(101) face of α-cristobalite (SiO₂) bearing 4.9 single silanols (≡Si–OH) per square nanometre, reaction O-In(NMe2)2* + NH3 → O-In(NH2)(NMe2)* + HNMe2 (co-reactant's ligand exchange; following O-H* + In(NMe2)3 → O-In(NMe2)2* + HNMe2; the grafted In is bonded to one O and one OH of the surface), A_cell = 1.63 nm² by HSE06-D3(BJ)//r2SCAN+rVV10 with a ωB97M-V cluster correction (remark: r2SCAN+rVV10 missed its lab check on barriers; a barrierless path may exist; a higher saddle may lie on the way; a lower path may exist; the saddle covers only a later part of the step; the starting surface has a lower form) => energy barrier relative to the adsorbed reactants 0.43 eV, saddle-point energy relative to the reactant asymptote -0.44 eV